Computed values

[r2SCAN+rVV10] bare TiN(100), bis(cyclopentadienyl)nickel adsorbed on a full inhibitor layer of butanethiol (bound by BuSH → C4H9S* + ½ H2; 5.6 per nm²), less one molecule per cell,, 1.78 nm² cell (remark: the reference layer relaxed to a lower form): closest H···H contact between the adsorbed molecule and the inhibitor layer = 2.19 Å, precursor Ni height above the top non-hydrogen atom of the undisturbed layer = 2.1 Å, total Bader charge of the adsorbed molecule = 0.02 e
[r2SCAN+rVV10] bare (110) face of tungsten, (cyclopentadienyl)tris(dimethylamido)hafnium adsorbed on a full inhibitor layer of aniline (bound by aniline → C6H6N* + ½ H2; 2.7 per nm²), 1.48 nm² surface unit cell: closest H···H contact between the adsorbed molecule and the inhibitor layer = 2.05 Å, precursor Hf height above the top non-hydrogen atom of the undisturbed layer = 1.7 Å, total Bader charge of the adsorbed molecule = -0.01 e
[r2SCAN+rVV10] bare (111) face of copper, tetrakis(dimethylamido)hafnium adsorbed on a full inhibitor layer of butanoic acid (bound by nPrCOOH → C4H7O2* + ½ H2; 6.1 per nm²), less one molecule per cell,, 1.48 nm² surface unit cell: closest H···H contact between the adsorbed molecule and the inhibitor layer = 2.20 Å, precursor Hf height above the top non-hydrogen atom of the undisturbed layer = 3.4 Å, total Bader charge of the adsorbed molecule = 0.01 e
[r2SCAN+rVV10] bare (0001) face of ruthenium, tris(acetylacetonato)ruthenium adsorbed on a full inhibitor layer of acetic acid (bound by AcOH → C2H3O2* + ½ H2; 7.6 per nm²), 1.57 nm² surface unit cell: closest H···H contact between the adsorbed molecule and the inhibitor layer = 2.18 Å, precursor Ru height above the top non-hydrogen atom of the undisturbed layer = 4.6 Å, total Bader charge of the adsorbed molecule = -0.16 e
[r2SCAN+rVV10] bare Co(0001), tetrakis(dimethylamido)hafnium adsorbed on a full inhibitor layer of trimethoxy(propyl)silane (bound by Si(nPr)(OMe)3 → SiC6H15O3* + ½ H2; 1.4 per nm²), 1.47 nm² cell: closest H···H contact between the adsorbed molecule and the inhibitor layer = 2.23 Å, precursor Hf height above the top non-hydrogen atom of the undisturbed layer = 1.3 Å, total Bader charge of the adsorbed molecule = -0.01 e
[r2SCAN+rVV10] OH-terminated amorphous SiO2 (4.1 OH nm⁻²), bis(ethylcyclopentadienyl)ruthenium adsorbed on a full inhibitor layer of (dimethylamino)dimethyl(octyl)silane (bound by SiMe2(nOct)(NMe2) + H* → SiC10H23* + C2H7N; 2.8 per nm²), 1.45 nm² surface unit cell (remark: one patch of a glass that a learned potential made; the slab has a lower form): closest H···H contact between the adsorbed molecule and the inhibitor layer = 2.23 Å, precursor Ru height above the top non-hydrogen atom of the undisturbed layer = -2.4 Å, total Bader charge of the adsorbed molecule = 0.00 e
[r2SCAN+rVV10] amorphous Si3N4 with surface densities of 4.3 NH2 and 4.3 NH per nm², bis(ethylcyclopentadienyl)ruthenium adsorbed on a full inhibitor layer of pinacolborane (bound by HBpin + H* → BC6H12O2* + H2; 1.7 per nm²), 1.16 nm² surface unit cell (remark: one patch of a glass that a learned potential made; the slab has a lower form): closest H···H contact between the adsorbed molecule and the inhibitor layer = 2.18 Å, precursor Ru height above the top non-hydrogen atom of the undisturbed layer = 0.2 Å, total Bader charge of the adsorbed molecule = 0.00 e
[r2SCAN+rVV10] adsorbate-free (111) surface of CoSi2 whose outermost trilayer is Si-Co-Si, tetrakis(dimethylamido)hafnium adsorbed on a full inhibitor layer of butanethiol (bound by BuSH → C4H9S* + H*; 3.6 per nm²), 1.10 nm² surface unit cell: closest H···H contact between the adsorbed molecule and the inhibitor layer = 2.18 Å, precursor Hf height above the top non-hydrogen atom of the undisturbed layer = 1.3 Å, total Bader charge of the adsorbed molecule = 0.02 e
[r2SCAN+rVV10] amorphous HfO2 with 6.7 OH per nm², tetrakis(dimethylamido)hafnium adsorbed on a full inhibitor layer of (3-aminopropyl)triethoxysilane (bound by APTES + H* → SiC7H18NO2* + C2H6O; 1.7 per nm²), 1.19 nm² cell (remark: one patch of a glass that a learned potential made): closest H···H contact between the adsorbed molecule and the inhibitor layer = 2.12 Å, precursor Hf height above the top non-hydrogen atom of the undisturbed layer = 0.1 Å, total Bader charge of the adsorbed molecule = 0.01 e
[r2SCAN+rVV10] hydroxylated hexagonal La2O3(0001), with 10.0 OH per nm², tricarbonyl(trimethylenemethane)ruthenium adsorbed on a full inhibitor layer of aniline (bound by aniline + OH* → C6H6N* + H2O; 3.3 per nm²), less one molecule per cell,, 1.20 nm² cell (remark: the slab has a lower form; the surface has many forms, and lower ones may exist): closest H···H contact between the adsorbed molecule and the inhibitor layer = 2.00 Å, precursor Ru height above the top non-hydrogen atom of the undisturbed layer = 0.4 Å, total Bader charge of the adsorbed molecule = -0.04 e
[r2SCAN+rVV10] amorphous InGaZnO4 with 6.9 OH per nm², tricarbonyl(trimethylenemethane)ruthenium adsorbed on a full inhibitor layer of aniline (bound by aniline + OH* → C6H6N* + H2O; 4.3 per nm²), 1.16 nm² cell (remark: one patch of a glass that a learned potential made; the slab has a lower form): closest H···H contact between the adsorbed molecule and the inhibitor layer = 2.16 Å, precursor Ru height above the top non-hydrogen atom of the undisturbed layer = 1.3 Å, total Bader charge of the adsorbed molecule = -0.03 e
[r2SCAN+rVV10] OH-terminated disordered RuO2 layer on Ru(0001) at 3.8 OH/nm², modelling native ruthenium oxide, bis(ethylcyclopentadienyl)ruthenium adsorbed on a full inhibitor layer of aniline (bound by aniline + OH* → C6H6N* + H2O; 3.8 per nm²), 1.57 nm² surface unit cell (remark: one patch of a glass that a learned potential made): closest H···H contact between the adsorbed molecule and the inhibitor layer = 2.24 Å, precursor Ru height above the top non-hydrogen atom of the undisturbed layer = 2.1 Å, total Bader charge of the adsorbed molecule = 0.00 e
[r2SCAN+rVV10] bare (111) face of platinum, tricarbonyl(trimethylenemethane)ruthenium adsorbed on a full inhibitor layer of 3-hexyne (bound by hexyne → C6H9* + ½ H2; 3.0 per nm²), 1.67 nm² surface unit cell: closest H···H contact between the adsorbed molecule and the inhibitor layer = 2.02 Å, precursor Ru height above the top non-hydrogen atom of the undisturbed layer = 2.3 Å, total Bader charge of the adsorbed molecule = -0.01 e
[r2SCAN+rVV10] model native oxide of Mo: a-MoO3, 4.1 OH nm⁻², bis(ethylcyclopentadienyl)ruthenium adsorbed on a full inhibitor layer of bis(dimethylamino)dimethylsilane (bound by SiMe2(NMe2)2 + H* → SiC4H12N* + C2H7N; 2.0 per nm²), 1.46 nm² surface unit cell (remark: one patch of a glass that a learned potential made): closest H···H contact between the adsorbed molecule and the inhibitor layer = 2.17 Å, precursor Ru height above the top non-hydrogen atom of the undisturbed layer = 1.0 Å, total Bader charge of the adsorbed molecule = 0.04 e
[r2SCAN+rVV10] Si0.5Ge0.5(100) surface in which each Si–Ge dimer has OH on Si and H on Ge, with the OH alternating between the two sides of the row, tricarbonyl(trimethylenemethane)ruthenium adsorbed on a full inhibitor layer of (dimethylamino)trimethylsilane (bound by SiMe3(NMe2) + H* → SiC3H9* + C2H7N; 3.3 per nm²), 1.22 nm² surface unit cell (remark: one random arrangement of the alloy): closest H···H contact between the adsorbed molecule and the inhibitor layer = 2.33 Å, precursor Ru height above the top non-hydrogen atom of the undisturbed layer = 3.1 Å